[r2SCAN] AuHfMoTi (P4mm, #99): mean Fermi velocity = 3.965 10⁵ m/s